Calculated properties

Compound	Symmetry	System	Theory	Remark	net magnetization [μB per atom]
Hf3Ir3Co3AlIn2	Imm2, No. 44	-	HISS	-	0.25
(11-20)-oriented CsMnVCl6 surface	P312, No. 149	slab thickness = 9.5 Å	HSE	-	0.78
Nb2FeGa3	P63/mmc, No. 194	-	GGA-PBEsol	-	0.17
Fe2Co3Pd2	C2/m, No. 12	-	HISS	doubtful: it relaxed to a cell whose proportions differ from the given one's by over 8%	1.90
CeNi2P2	I4/mmm	(100) surface, 3.9 Å film	PBEsol+SOC	-	0.21
Ta2CrS5Se	Cm, No. 8	2D form, 1L	HSE06+D3(BJ)	-	0.22
ScMoC2	-	(11-20) film, about 8 Å thick (on the ordered crystal's own axes), with Hf for the outermost Sc	HSE	-	0.25
(111)-oriented CmPd3 surface	Pm-3m, No. 221	slab thickness = 7.1 Å	HSE	not the ground state	1.80